Calculated properties

2H-SiC (space group P63mc), +1.5% biaxial strain in the (0001) plane | non-SCC DFTB (tight binding) | strain energy: 7.297 meV per atom | average in-plane stress (tensile positive): 6.905 GPa
W (space group Im-3m) | LDA (VWN) | N(E) within ~0.2 eV of E_F: 0.478 states/eV per atom | average electron speed at the Fermi level: 8.383 10⁵ m/s
TaWS2Se2, two-dimensional crystal | GGA-PBE | N(E) within ~0.2 eV of E_F: 0.487 states/eV per atom
Cs2Pt3S2Se2 (space group Fmm2), -2% isotropic strain within the (001) plane | GGA-PBEsol | atomic volume: 27.1 Å³ per atom